First-principles data

Within LAK, IrGe₂ in Fm-3m is found to have a volume of 17.7 Å^3/atom. Re₄S₄TeSe₃ in R3m was studied in MACE-MPA-0 (machine-learned potential), where its shear sound speed (polycrystalline) equals 2.366 km/s and its θD from the mean sound velocity equals 289.6 K. Within HSE06, IrSi₂ in I4/mcm is found to have an elastic stiffness c33 of 465.3 GPa, an elastic stiffness c44 of 56.45 GPa, a Poisson's ratio (Voigt–Reuss–Hill average) of 0.317, a longitudinal sound speed in the polycrystalline material of 6.014 km/s, a shear sound speed (polycrystalline) of 3.111 km/s and a θD from the mean sound velocity of 429.1 K. Within r²SCAN+rVV10, D019 Ni₃Sn is found to have a DOS within ~0.2 eV of EF of 0.570 states/eV per atom and an energy difference ΔE with respect to the Pm-3m phase of 2.15 meV atom⁻¹.